DFT results

The ligand transfer F* + BBr3 → Br* + BFBr2, which hands Br to a top Sc atom (originally bonded to 5 F) on five-coordinate site of ScF₃(100) (lateral cell area of 1.62 nm²) was studied in r²SCAN+rVV10 (remark: not checked against measurements), where its energy of the most strongly bound state found (relative to the separated reactants) equals -2.37 eV and its reaction energy (from the most strongly bound state found to the separated products) equals 1.64 eV.
Within ωB97M-V//r²SCAN+rVV10, the ligand transfer F* + SiHCl(CH3)2 → Cl* + SiHF(CH3)2, which hands Cl to a top Al atom (originally bonded to 6 F) on alpha-AlF₃ (01-12), 6-fold coordinated site (lateral cell area of 1.92 nm²) (remark: not checked against measurements) is found to have an energy of the most strongly bound state found (relative to the separated reactants) of -1.72 eV and a reaction energy (from the most strongly bound state found to the separated products) of 1.65 eV.
The ligand transfer F* + Ga(CH3)3 → CH3* + GaF(CH3)2, which hands CH3 to a top Hf atom (originally bonded to 6 F) on HfF₄(100) surface (lateral cell area of 1.52 nm²) was studied in RPBE//r²SCAN+rVV10 (remark: not checked against measurements), where its energy of the most strongly bound state found (relative to the separated reactants) equals 0.18 eV and its reaction energy (from the most strongly bound state found to the separated products) equals 0.85 eV.
The ligand transfer F* + SiHCl(CH3)2 → Cl* + SiHF(CH3)2, which hands Cl to a top Ga atom (originally bonded to 5 F) on glassy GaF₃ (lateral cell area of 1.39 nm²) was studied in rev-vdW-DF2//r²SCAN+rVV10 (remark: not checked against measurements; one site of one small amorphous model), where its energy of the most strongly bound state found (relative to the separated reactants) equals -1.22 eV and its reaction energy (from the most strongly bound state found to the separated products) equals 0.48 eV.
The ligand transfer F* + Sn(acac)2 → acac* + SnF(acac), which hands acac to a top Y atom (originally bonded to 8 F) on YF₃(010) surface (lateral cell area of 1.66 nm²) was studied in RPBE//r²SCAN+rVV10 (remark: not checked against measurements), where its energy of the most strongly bound state found (relative to the separated reactants) equals 0.21 eV and its reaction energy (from the most strongly bound state found to the separated products) equals 0.00 eV.
Within rev-vdW-DF2//r²SCAN+rVV10, the ligand transfer F* + Zn(C2H5)2 → C2H5* + ZnF(C2H5), which hands C2H5 to a top Zn atom (originally bonded to 4 F and 1 O) on fluorinated wurtzite ZnO(10-10) with 11.9 F/nm² (lateral cell area of 1.34 nm²) (remark: not checked against measurements; the surface is metastable, as it has a lower form) is found to have an energy of the most strongly bound state found (relative to the separated reactants) of -1.06 eV.